Computed values

## a single Ir adatom at a close-packed step of Mo(110)
transition-state theory on RPBE with r2SCAN+rVV10's prefactor results
remark: the same calculation in r2SCAN+rVV10 missed its lab check on barriers
single-path rate of adatom descent at the step via the hopping mechanism at 25 °C: 1.4e-05 s⁻¹
single-path rate of adatom descent at the step via the hopping mechanism at 100 °C: 0.036 s⁻¹
single-path rate of adatom descent at the step via the hopping mechanism at 250 °C: 280 s⁻¹
single-path rate of adatom descent at the step via the hopping mechanism at 400 °C: 41000 s⁻¹

## a single Ir adatom at an A step (with a square microfacet), with Ag in every second site of its edge, of Ir(111)
transition-state theory on r2SCAN+rVV10 results
remark: this method missed its lab check on barriers; the adatom is metastable, as it's lower once it enters or rearranges the surface; the added element's arrangement is assumed
single-path rate of adatom descent at the step via the hopping mechanism at 25 °C: 2.9e-13 s⁻¹
single-path rate of adatom descent at the step via the hopping mechanism at 100 °C: 3e-08 s⁻¹
single-path rate of adatom descent at the step via the hopping mechanism at 250 °C: 0.016 s⁻¹
single-path rate of adatom descent at the step via the hopping mechanism at 400 °C: 24 s⁻¹

## a single Rh adatom at a B step (with a triangular microfacet), with Ni in every second site of its edge, of Rh(111)
transition-state theory on RPBE with PBEsol's prefactor results
remark: the same calculation in r2SCAN+rVV10 missed its lab check on barriers; the program warned about an electronic state; functionals disagree on its spin; the slab's magnetism may be an artefact; the added element's arrangement is assumed
single-path rate of adatom descent at the step via the hopping mechanism at 25 °C: 500 s⁻¹
single-path rate of adatom descent at the step via the hopping mechanism at 100 °C: 42000 s⁻¹
single-path rate of adatom descent at the step via the hopping mechanism at 250 °C: 6.5e+06 s⁻¹
single-path rate of adatom descent at the step via the hopping mechanism at 400 °C: 1.1e+08 s⁻¹

## isolated Ir atom adsorbed at the B-type ledge of Ru(0001) (triangular microfacet geometry)
transition-state theory on RPBE with PBEsol's prefactor results
remark: the same calculation in r2SCAN+rVV10 missed its lab check on barriers
single-path rate of adatom descent at the step via the hopping mechanism at 25 °C: 840000 s⁻¹
single-path rate of adatom descent at the step via the hopping mechanism at 100 °C: 1.6e+07 s⁻¹
single-path rate of adatom descent at the step via the hopping mechanism at 250 °C: 4.5e+08 s⁻¹
single-path rate of adatom descent at the step via the hopping mechanism at 400 °C: 2.9e+09 s⁻¹

## isolated Al adatom at an Mn-alloyed A-type step edge on Al(111) (Mn in alternate edge sites)
transition-state theory on RPBE with PBEsol's prefactor results
remark: the same calculation in r2SCAN+rVV10 missed its lab check on barriers; the added element's arrangement is assumed; only a scale, as the barrier is under 3 kT
single-path rate of adatom descent at the step via the hopping mechanism at 25 °C: 2e+12 s⁻¹
single-path rate of adatom descent at the step via the hopping mechanism at 100 °C: 2.1e+12 s⁻¹
single-path rate of adatom descent at the step via the hopping mechanism at 250 °C: 2.3e+12 s⁻¹
single-path rate of adatom descent at the step via the hopping mechanism at 400 °C: 2.3e+12 s⁻¹

## a single Cu adatom at an A step (with a square microfacet), with Ni in every second site of its edge, of Cu(111)
transition-state theory on RPBE with r2SCAN+rVV10's prefactor results
remark: the same calculation in r2SCAN+rVV10 missed its lab check on barriers; the added element's arrangement is assumed
single-path rate of adatom descent at the step via the hopping mechanism at 25 °C: 130000 s⁻¹
single-path rate of adatom descent at the step via the hopping mechanism at 100 °C: 3.7e+06 s⁻¹
single-path rate of adatom descent at the step via the hopping mechanism at 250 °C: 1.6e+08 s⁻¹
single-path rate of adatom descent at the step via the hopping mechanism at 400 °C: 1.3e+09 s⁻¹

## single rhodium adatom at a close-packed step of W(110)
transition-state theory on PBEsol with r2SCAN+rVV10's prefactor results
remark: the same calculation in r2SCAN+rVV10 missed its lab check on barriers
single-path rate of adatom descent at the step via the hopping mechanism at 25 °C: 2.2e-09 s⁻¹
single-path rate of adatom descent at the step via the hopping mechanism at 100 °C: 3.4e-05 s⁻¹
single-path rate of adatom descent at the step via the hopping mechanism at 250 °C: 2.0 s⁻¹
single-path rate of adatom descent at the step via the hopping mechanism at 400 °C: 920 s⁻¹